First-principles data

tetragonal ordered CdTe0.5Se0.5 (space group I-42d) | HSE | magnetization M: 0.00 μ_B/atom
RbSbSe2 (space group C2/c) | r²SCAN+rVV10 | magnetization M: 0.00 μ_B/atom